2H-LaBr2 by r2SCAN+rVV10 -> largest local moment 0.34 Bohr magnetons, J_s 0.00 T, energetic preference for ferromagnetism over the lowest-lying alternative ordering -1.9 meV per magnetic atom
MoGd3O6 (R-3) by GGA-PBE -> largest local moment 6.72 Bohr magnetons, J_s 1.42 T
InAg4Gd (F-43m) by r²SCAN -> largest local moment 7.13 Bohr magnetons, J_s 0.00 T, absolute value of the spin polarization at E_F 0.0 %, energetic preference for ferromagnetism over the lowest-lying alternative ordering -10 meV per magnetic atom
inverse spinel Fe2CuO4 (Imma) by r²SCAN -> largest local moment 3.79 Bohr magnetons, J_s 0.16 T, energetic preference for ferromagnetism over the lowest-lying alternative ordering -213 meV per magnetic atom [measured: Fe2CuO4 (phase not stated): saturation magnetisation = 0.17 T (298 K)]
ZnMgGd (P-62m) by GGA-PBE -> largest local moment 7.09 Bohr magnetons, J_s 1.25 T, absolute value of the spin polarization at E_F 29 %, energetic preference for ferromagnetism over the lowest-lying alternative ordering 15 meV per magnetic atom
AlSc4As (I4mm) by r²SCAN -> largest local moment 0.22 Bohr magnetons, J_s 0.09 T, absolute value of the spin polarization at E_F 25 %, energetic preference for ferromagnetism over the lowest-lying alternative ordering 6 meV per magnetic atom
Mn2NaF5 (P-42m) by r²SCAN -> largest local moment 4.16 Bohr magnetons, J_s 0.00 T, energetic preference for ferromagnetism over the lowest-lying alternative ordering -40 meV per magnetic atom
Mn2F3 (P-3m1) by r2SCAN+U -> largest local moment 4.29 Bohr magnetons, J_s 0.00 T, energetic preference for ferromagnetism over the lowest-lying alternative ordering -107 meV per magnetic atom
IrFe2Si (P-43m) by r²SCAN -> largest local moment 2.96 Bohr magnetons, J_s 1.23 T, absolute value of the spin polarization at E_F 39 %, energetic preference for ferromagnetism over the lowest-lying alternative ordering 153 meV per magnetic atom
spinel MnFe2O4 (Fd-3m) by r2SCAN+rVV10 -> largest local moment 3.86 Bohr magnetons, J_s 0.78 T, absolute value of the spin polarization at E_F 100 %, energetic preference for ferromagnetism over the lowest-lying alternative ordering -299 meV per magnetic atom [measured: ordered moment = 4.6 μB (spinel, for Mn, 4.2 K, tetrahedral A-site average, about 81% Mn, rest Fe, neutron diffraction), saturation magnetisation = 0.5 T (298 K)]
Cr2SbAsO6 (R3) by HSE06 -> largest local moment 2.40 Bohr magnetons, J_s 0.00 T, energetic preference for ferromagnetism over the lowest-lying alternative ordering -71 meV per magnetic atom
VCs2O3 (Cmcm) by r2SCAN+U (remark: the magnetic order is undecided) -> largest local moment 0.75 Bohr magnetons, J_s 0.10 T, energetic preference for ferromagnetism over the lowest-lying alternative ordering 0.0 meV per magnetic atom